r²SCAN+rVV10 predicts that TlBiSb (space group #194) has a calculated energy band gap of 0.0 eV.

HSE06 gives Cs2Tl2V2O7 (space group #156) a calculated energy band gap of 4.4 eV.